Calculated properties

SiH4 adsorption on the bare tetragonal-phase SrTiO3(001) slab, SrO termination, molecular adsorption, coverage 0.83 nm⁻² by r2SCAN+rVV10 (remark: the real surface's reconstruction is left out) -> shortest bond from adsorbate Si to surface Sr 3.22 Å, shortest bond from adsorbate H to surface Sr 2.48 Å, shortest bond from adsorbate Si to surface O 1.67 Å, largest change in Si-H bond length on adsorption 0.153 Å